DFT results

Crystal; Space group; Case; Functional; Remark; Result; experiment
orthorhombic VSe (vanadium selenide); Cmcm, No. 63; -; PBEsol; -; largest atomic spin magnetic moment 2.081 μB; -
orthorhombic Ir-Cu-Al compound IrCuAl2(110) slab; Cmme, No. 67; 8.6 Å thick film; SevenNet-l3i5 (machine-learned potential); -; surface energy per unit area 1.26 J m⁻²; -
orthorhombic CsPbI3 (cesium lead iodide); Cmcm, No. 63; (110) facet, 9.0 Å thick film; r2SCAN; -; EA 2.96 eV; -
orthorhombic Ca-Pt-In-Ga compound Ca2Pt3InGa4; C222, No. 21; Zn_Ga defect (site 1 of 3), site fraction 1/12; MACE-MPA-0 (machine-learned potential); -; energy of substitution 0.34 eV; -
monoclinic Sc3ZrO6 (scandium zirconium oxide); P21/m, No. 11; v_O⁰ defect (site 2 of 6), calculated in a cell of 40 atoms; PBEsol; -; density of states N(E) averaged over approximately E_F ± 0.4 eV 0.131 states/eV per atom; -
trigonal SnGeTe3; P-31m, No. 162; 2D slab, 1 ML; rVV10; doubtful; density of states N(E) averaged over approximately E_F ± 0.2 eV 0.517 states/eV per atom; -
TaW3; Immm; -; SOGGA; -; "density of states N(E) averaged over approximately E_F ± 0.2 eV 0.371 states/eV per atom; mean Fermi speed 7.678 10⁵ m/s"; -
monoclinic In6NAs5; Cm, No. 8; H_i⁰ defect, 36-atom cell, μ_i = μ_i(pure element); r2SCAN; -; formation energy 0.28 eV; -
monoclinic Ta-Cr-Rh compound Ta4CrRh; P2/m, No. 10; -; HSE06; -; theoretical band gap 0.00 eV; -
wurtzite GaAs; P63mc, No. 186; Pt_Ga defect, 6.25% Pt-doped; WC; -; theoretical energy of the lowest unoccupied state relative to the highest occupied state 0.000 eV; -
monoclinic BaScAuS3 (barium scandium gold sulfide); P21/m, No. 11; -; r²SCAN+rVV10; doubtful: it includes the strain energy of another functional's geometry; formation enthalpy -1.79 eV per atom; -
PtSn2S4Se2; -; 2D slab; r²SCAN+SOC; doubtful; ionization potential 6.26 eV; -
Sn8Ge3Si5; Pm; Ga substituting for Sn (site 2 of 8), 1 in 16; HSE06; -; energy of substitution -0.22 eV; -
MgAg6Al; P-6m2; neutral Ag vacancy (site 1 of 2), 24-atom cell, from the pure elements; PBEsol; -; formation energy 0.92 eV; -
tetragonal Mg-Zn-Sn compound Mg4ZnSn3(110) slab; P4/mmm, No. 123; 6.8 Å thick film; HSE06; -; density of states N(E) averaged over approximately E_F ± 0.2 eV 0.366 states/eV per atom; -
trigonal Pt-Au compound PtAu2(10-10) slab; P-3m1, No. 164; 12.2 Å thick film; PBEsol; -; density of states N(E) averaged over approximately E_F ± 0.2 eV 0.505 states/eV per atom; -
CsRbLa2O4; P-6m2; (11-20) surface, 7.4 Å film; HSE06; -; surface energy per unit area 0.58 J m⁻²; -
tetragonal Ca2InGaN2 (calcium indium gallium nitride); P4mm, No. 99; Cd_Ga defect, site fraction 1/4; r2SCAN; doubtful; density of states N(E) averaged over approximately E_F ± 0.4 eV 0.170 states/eV per atom; -
CuAu-ordered InCuS2; P-4m2, No. 115; W_In defect, site fraction 1/8; HSE06; -; "theoretical widest gap in the density of states around E_F 0.637 eV; theoretical energy of the lowest unoccupied state relative to the highest occupied state 0.498 eV; total spin magnetic moment of the cell 1 μB; largest atomic spin magnetic moment 0.629 μB"; undoped InCuS2 (chalcopyrite, I-42d): band gap 1.53 eV (300 K)
tetragonal Mo-Rh-Zn compound MoRh3Zn2(101) slab; P4/mmm, No. 123; 5.4 Å thick film; HSE06; doubtful: it includes the strain energy of another functional's geometry; surface energy per unit area 2.10 J m⁻²; -
cubic V-Cr compound V3Cr5; Im-3m, No. 229; neutral antisite vanadium on the chromium sublattice (next to 2 Cr and 6 V), calculated in a cell of 32 atoms; vdW-DF2; -; density of states N(E) averaged over approximately E_F ± 0.4 eV 0.813 states/eV per atom; -
tetragonal In3Te (indium telluride); P4/mmm, No. 123; (110) facet, 11.1 Å thick film; HSE06; -; workfunction 4.08 eV; -
HfTi2VSe8 (hafnium titanium vanadium selenide); -; 2D slab; r2SCAN; -; "length of lattice vector a 6.197 Å; unit-cell parameter b 7.163 Å; separation of the outermost nuclei along the surface normal 3.101 Å"; -
cubic Ta-Ru-Ni compound TaRuNi4; F-43m, No. 216; Rh_Ru defect, site fraction 1/4; OFR2; -; "density of states N(E) averaged over approximately E_F ± 0.4 eV 1.147 states/eV per atom; spin polarisation near the Fermi level -11.78 %; total spin magnetic moment of the cell 4.947 μB; largest atomic spin magnetic moment 0.373 μB"; -